{"compound": "the aqueous oxidation of the Ge-H bond of Ge(GeH3)(SiH3)2-H (a cluster model of SiGe) by peracetic acid", "system": "3 further explicit waters, etchant at 1 mol/L, one-step oxidation", "method": "r2SCAN-D4/SMD//B3LYP-D4", "remark": "this method missed its lab check; B3LYP-D4 and ωB97M-V disagree, so the saddle may be misplaced; ωB97M-V's barriers for Ge and SiGe are far above those from measured etch rates", "Gibbs energy barrier at 25 °C (largest rise from the reactants or any minimum reached first) [kJ/mol]": 58.6, "log10 of the Eyring rate per bond in s⁻¹ (25 °C, 1 mol/L of etchant)": 2.5}
{"compound": "aqueous-phase oxidation of SiH₂(OH)-GeH₃ (a cluster representing SiGe) at the Si-Ge bond by the ClO⁻ ion", "system": "explicit solvation by 3 extra H2O, etchant conc. 1 M, nonconcerted oxidation, alternate mechanism to the lowest found", "method": "PBE0-D3(BJ)/SMD//B3LYP-D4", "remark": "this method missed its lab check; only the oxidant's O transfer was searched, and its Cl transfer may be much faster; ωB97M-V's barriers for Ge and SiGe are far above those from measured etch rates", "Gibbs energy barrier at 25 °C (largest rise from the reactants or any minimum reached first) [kJ/mol]": 39.3}
{"compound": "Ge-Ge bond breaking by HF in aqueous germanium etching (cluster model Ge(GeH₃)(OH)₂-GeH₃)", "system": "explicit solvation by 4 further H2O, 1 mol dm⁻³ etchant, by an associative mechanism", "method": "r2SCAN-D4/SMD//B3LYP-D4", "remark": "this method missed its lab check; ωB97M-V's barriers for Ge and SiGe are far above those from measured etch rates", "Gibbs energy barrier at 25 °C (largest rise from the reactants or any minimum reached first) [kJ/mol]": 121.4, "log10 of the Eyring rate per bond in s⁻¹ (25 °C, 1 mol/L of etchant)": -8.5}
{"compound": "the aqueous cleavage of the Si-Si bond of SiH3-SiH3 (a cluster model of silicon) by HF2⁻", "system": "2 further explicit waters, etchant at 1 mol/L, associative path", "method": "LC-ωPBE-D3(BJ)/SMD//B3LYP-D4", "remark": "this method missed its lab check", "Gibbs energy barrier at 25 °C (largest rise from the reactants or any minimum reached first) [kJ/mol]": 114.5, "log10 of the Eyring rate per bond in s⁻¹ (25 °C, 1 mol/L of etchant)": -7.3}
{"compound": "splitting of Si(OSiH₃)₂(OH)–CH₃ (a cluster mimicking low-k organosilica) at the Si–C bond by NH₂O⁻ under aqueous conditions", "system": "explicit solvation by 3 further H2O, 1 mol dm⁻³ etchant, by an associative mechanism", "method": "PBE0-D3(BJ)/SMD//B3LYP-D4", "remark": "this method missed its lab check; B3LYP-D4 and ωB97M-V disagree, so the saddle may be misplaced", "Gibbs energy barrier at 25 °C (largest rise from the reactants or any minimum reached first) [kJ/mol]": 151.8, "log10 of the Eyring rate per bond in s⁻¹ (25 °C, 1 mol/L of etchant)": -13.8}
{"compound": "Si-Si bond scission of SiH₃-SiH₃ by water in aqueous solution (silicon cluster model)", "system": "microsolvated by 4 additional waters, in pure water, direct adduct-free channel, not the lowest channel located", "method": "ωB97M-V/C-PCM//B3LYP-D4", "remark": "this method missed its lab check", "Gibbs energy barrier at 25 °C (largest rise from the reactants or any minimum reached first) [kJ/mol]": 143.7}
{"compound": "cleavage of the Si–N bond of the silicon nitride cluster model Si(OH)₃-NH₂ by H₃PO₄ in aqueous solution", "system": "explicit solvation by 6 further H2O, 1 mol dm⁻³ etchant, by an associative mechanism", "method": "LC-ωPBE-D3(BJ)/SMD//B3LYP-D4", "remark": "this method missed its lab check; ωB97M-V's Si-N barriers are far below those from measured etch rates", "Gibbs energy barrier at 25 °C (largest rise from the reactants or any minimum reached first) [kJ/mol]": 33.6, "log10 of the Eyring rate per bond in s⁻¹ (25 °C, 1 mol/L of etchant)": 6.9}
{"compound": "cleavage of the Si–N bond of the silicon nitride cluster model Si(NHSiH₃)(NH₂)₂-NH₂ by HF in aqueous solution", "system": "explicit solvation by 3 further H2O, 1 mol dm⁻³ etchant, by an associative mechanism", "method": "PBE0-D3(BJ)/SMD//B3LYP-D4", "remark": "this method missed its lab check; ωB97M-V's Si-N barriers are far below those from measured etch rates", "Gibbs energy barrier at 25 °C (largest rise from the reactants or any minimum reached first, even off the path) [kJ/mol]": 23.8, "log10 of the Eyring rate per bond in s⁻¹ (25 °C, 1 mol/L of etchant)": 8.6}
{"compound": "Si-P bond hydrolysis of SiF₃-PH₂ (cluster model of P-doped silicon) in water", "system": "model with 3 extra explicit waters, reacting associatively in pure water", "method": "DLPNO-CCSD(T)/CBS//B3LYP-D4 plus ωB97M-V/SMD solvation", "remark": "this method missed its lab check", "Gibbs energy barrier at 25 °C (largest rise from the reactants or any minimum reached first) [kJ/mol]": 57.4, "log10 of the Eyring rate per bond in s⁻¹ (25 °C, in pure water)": 2.7}
{"compound": "hydrolysis of the In–N bond in the InN cluster model InCl₂(H₂O)-NHIn(OH)₂(H₂O) by H2O in aqueous solution", "system": "hydrolytic cleavage in neat water with 3 additional explicit waters", "method": "LC-ωPBE-D3(BJ)/SMD//B3LYP-D4", "remark": "this method missed its lab check; the metal has fewer neighbors than in many solids, so may react far more easily than its film; the metal may hold too few waters; ωB97M-V's barriers on metals are below measured ones; forms with a further bridge, which can be much lower, were left out", "Gibbs energy barrier at 25 °C (largest rise from the reactants or any minimum reached first) [kJ/mol]": 64.9, "log10 of the Eyring rate per bond in s⁻¹ (25 °C, in pure water)": 1.4}
{"compound": "the aqueous cleavage of the Si-O bond of Si(OH)2F-OSi(OH)3 (a cluster model of SiO2) by F⁻", "system": "no further explicit waters, etchant at 1 mol/L, associative path", "method": "LC-ωPBE-D3(BJ)/SMD//B3LYP-D4", "remark": "this method missed its lab check; with so few waters the barrier may be far off", "Gibbs energy barrier at 25 °C (largest rise from the reactants or any minimum reached first) [kJ/mol]": 72.2, "log10 of the Eyring rate per bond in s⁻¹ (25 °C, 1 mol/L of etchant)": 0.1}
{"compound": "breaking of the In-N bond in a cluster model of InN, In(NH₂)₂(NH₃)-NHIn(NH₂)₂(NH₃), on reaction with HF in the aqueous phase", "system": "with 3 extra explicit water molecules and 1 M etchant, route where the new group first attaches to the metal", "method": "r2SCAN-D4/SMD//B3LYP-D4", "remark": "this method missed its lab check; the metal has fewer neighbors than in many solids, so may react far more easily than its film; the metal may hold too few waters; ωB97M-V's barriers on metals are below measured ones; forms with a further bridge, which can be much lower, were left out", "Gibbs energy barrier at 25 °C (largest rise from the reactants or any minimum reached first) [kJ/mol]": 53.7, "log10 of the Eyring rate per bond in s⁻¹ (25 °C, 1 mol/L of etchant)": 3.4}
{"compound": "the aqueous cleavage of the Zn-S bond of Zn(OH)(H2O)2-SH (a cluster model of ZnS) by OH⁻", "system": "3 further explicit waters, etchant at 1 mol/L, hydrolysis", "method": "ωB97M-V/C-PCM//B3LYP-D4", "remark": "this method missed its lab check; the metal has fewer neighbors than in many solids, so may react far more easily than its film; the metal may hold too few waters; ωB97M-V's barriers on metals are below measured ones", "Gibbs energy barrier at 25 °C (largest rise from the reactants or any minimum reached first) [kJ/mol]": 65.8, "log10 of the Eyring rate per bond in s⁻¹ (25 °C, 1 mol/L of etchant)": 1.3}
{"compound": "water-induced Si–C bond rupture in a low-κ organosilicate modeled as a Si(OH)₃-CH₃ cluster in aqueous solution", "system": "4 further explicit waters, in pure water, an alternative to the lowest path found, dissociative path", "method": "ωB97M-V/C-PCM//B3LYP-D4", "remark": "this method missed its lab check; rough, as a constrained structure stands in for a saddle", "Gibbs energy barrier at 25 °C (largest rise from the reactants or any minimum reached first) [kJ/mol]": 213.9}
{"compound": "Al(OH)₂(H₂O)-NH₂ + H₂O₂ reaction in water (Al–N bond oxidation, cluster model of AlN)", "system": "3 additional explicit water molecules, 1 M etchant, stepwise oxidation", "method": "LC-ωPBE-D3(BJ)/SMD//B3LYP-D4", "remark": "this method missed its lab check; the metal has fewer neighbors than in many solids, so may react far more easily than its film; the metal may hold too few waters; ωB97M-V's barriers on metals are below measured ones", "Gibbs energy barrier at 25 °C (largest rise from the reactants or any minimum reached first) [kJ/mol]": 175.5, "log10 of the Eyring rate per bond in s⁻¹ (25 °C, 1 mol/L of etchant)": -18.0}
{"compound": "aqueous-phase Si–N bond cleavage of Si(OSiH₃)₂(NH₂)–NHSiH₃ (silicon oxynitride cluster) by F⁻ in the presence of NH₄⁺", "system": "associative mechanism, not the lowest pathway located, 3 additional explicit waters, preformed etchant complex at 1 mol/L", "method": "LC-ωPBE-D3(BJ)/SMD//B3LYP-D4", "remark": "this method missed its lab check; ωB97M-V's Si-N barriers are far below those from measured etch rates", "Gibbs energy barrier at 25 °C (largest rise from the reactants or any minimum reached first) [kJ/mol]": 48.7}
{"compound": "aqueous cleavage of the Si-O bond of Si(OH)2-O in the ring Si(OH)2O(SiH2O)4 (a cluster model of SiO2) by OH⁻ with N(CH3)4⁺", "system": "3 additional explicit water molecules, 1 M preassociated etchant, associative pathway", "method": "ωB97M-V/SMD//B3LYP-D4", "remark": "this method missed its lab check", "Gibbs energy barrier at 25 °C (largest rise from the reactants or any minimum reached first) [kJ/mol]": 64.7, "log10 of the Eyring rate per bond in s⁻¹ (25 °C, 1 mol/L of preassociated etchant)": 1.5}
{"compound": "aqueous cleavage of the Si-C bond of Si(OH)2F-CH2SiH3 (a cluster model of SiC or SiCO) by OH⁻ with N(CH3)4⁺", "system": "3 additional explicit water molecules, 1 M preassociated etchant, associative pathway", "method": "ωB97M-V/SMD//B3LYP-D4", "remark": "this method missed its lab check", "Gibbs energy barrier at 25 °C (largest rise from the reactants or any minimum reached first) [kJ/mol]": 114.6, "log10 of the Eyring rate per bond in s⁻¹ (25 °C, 1 mol/L of preassociated etchant)": -7.3}
{"compound": "H₂O₂-induced Si–Ge bond oxidation with F⁻ participation in aqueous medium for a cluster mimicking SiGe (Si(GeH₃)₃-GeH₃)", "system": "microsolvated by 3 additional waters, 1 M etchant with its components preassociated, oxidation via a stepwise route", "method": "ωB97M-V/SMD//B3LYP-D4", "remark": "this method missed its lab check; ωB97M-V's barriers for Ge and SiGe are far above those from measured etch rates", "Gibbs energy barrier at 25 °C (largest rise from the reactants or any minimum reached first) [kJ/mol]": 118.1, "log10 of the Eyring rate per bond in s⁻¹ (25 °C, 1 mol/L of preassociated etchant)": -7.9}
{"compound": "hydrolysis of the Ta–O bond in the Ta₂O₅ cluster model TaO(OH)₂-OTaO(OH)₂ by H2O in aqueous solution", "system": "hydrolytic cleavage in neat water with 6 additional explicit waters", "method": "LC-ωPBE-D3(BJ)/SMD//B3LYP-D4", "remark": "this method missed its lab check; the metal has fewer neighbors than in many solids, so may react far more easily than its film; the metal may hold too few waters; ωB97M-V's barriers on metals are below measured ones; forms with a further bridge, which can be much lower, were left out", "Gibbs energy barrier at 25 °C (largest rise from the reactants or any minimum reached first) [kJ/mol]": 66.0, "log10 of the Eyring rate per bond in s⁻¹ (25 °C, in pure water)": 1.2}
{"compound": "H₂O₂-induced Si–Ge bond oxidation with F⁻ participation in aqueous medium for a cluster mimicking SiGe (Si(GeH₃)₂(OH)-GeH₃)", "system": "microsolvated by 3 additional waters, 1 M etchant with its components preassociated, oxidation via a stepwise route", "method": "ωB97M-V/C-PCM//B3LYP-D4", "remark": "this method missed its lab check; ωB97M-V's barriers for Ge and SiGe are far above those from measured etch rates", "Gibbs energy barrier at 25 °C (largest rise from the reactants or any minimum reached first) [kJ/mol]": 65.9, "log10 of the Eyring rate per bond in s⁻¹ (25 °C, 1 mol/L of preassociated etchant)": 1.2}
{"compound": "the aqueous cleavage of the Si-H bond of SiH(SiH3)2-H (a cluster model of silicon) by HF", "system": "6 further explicit waters, etchant at 1 mol/L, associative path", "method": "ωB97M-V/SMD//B3LYP-D4", "remark": "this method missed its lab check", "Gibbs energy barrier at 25 °C (largest rise from the reactants or any minimum reached first) [kJ/mol]": 83.9, "log10 of the Eyring rate per bond in s⁻¹ (25 °C, 1 mol/L of etchant)": -1.9, "log10 of the second-order Eyring rate constant per bond in L mol⁻¹ s⁻¹ (25 °C, dilute limit)": -1.9}
{"compound": "aqueous-phase reaction of NH₂O⁻ with SiH₂(OH)-SiH₃ (Si cluster model) that breaks the Si-Si bond", "system": "explicit solvation by 3 further H2O, 1 mol dm⁻³ etchant, by an associative mechanism", "method": "ωB97M-V/C-PCM//B3LYP-D4", "remark": "this method missed its lab check", "Gibbs energy barrier at 25 °C (largest rise from the reactants or any minimum reached first) [kJ/mol]": 30.3, "log10 of the Eyring rate per bond in s⁻¹ (25 °C, 1 mol/L of etchant)": 7.5}
{"compound": "hydrolytic cleavage of the silicon–germanium bond of the SiGe model compound SiH(GeH₃)(OH)-GeH₃ facilitated by aqueous H₃PO₄", "system": "3 more waters included explicitly, 1 mol dm⁻³ etchant, proceeds directly with no adduct", "method": "ωB97M-V/SMD//B3LYP-D4", "remark": "this method missed its lab check; ωB97M-V's barriers for Ge and SiGe are far above those from measured etch rates", "Gibbs energy barrier at 25 °C (largest rise from the reactants or any minimum reached first) [kJ/mol]": 97.2, "log10 of the Eyring rate per bond in s⁻¹ (25 °C, 1 mol/L of etchant)": -4.2, "log10 of the second-order Eyring rate constant per bond in L mol⁻¹ s⁻¹ (25 °C, dilute limit)": -4.2}